Simulation summary

Calculations on a pair made of Cd replacing Ga and Mg replacing Ga (Cd(Ga)–Mg(Ga)) in wurtzite GaN in No. 186 with r2SCAN yield a transition level above valence band (0/-1) of 0.21 eV and a transition level above valence band (-1/-2) of 0.76 eV.
Calculations on a pair made of Al replacing Zr and N replacing O (Al(Zr)–N(O)) in baddeleyite (ZrO2) with HSE06 yield a net spin moment (charge +3) of 1 μB, a net spin moment (charge +2) of 0 μB and a net spin moment (charge -2) of 0 μB.
Calculations on a pair made of Mg replacing Hf and Si replacing Hf (Mg(Hf)–Si(Hf)) in m-HfO2 with HSE06 (remark: the host may rearrange around Mg_Hf–Si_Hf(0)) yield a binding energy (positive if they attract) (between neutral defects) of 1.21 eV.
Calculations on Re replacing Mo (Re(Mo)) in 2H-MoS2 in No. 194 (in the growth that favours it most) with r2SCAN+rVV10 with HSE06 band edges (remark: further charges may be stable; The perfect crystal gains by a distortion that a defect or a carrier set off in another calculation, so it is probably unstable at 0 K, and these numbers are for the undistorted form) yield a formation energy with Fermi level at valence band top (charge +1) of 0.01 eV and a formation energy with Fermi level at valence band top (charge -1) of 2.53 eV.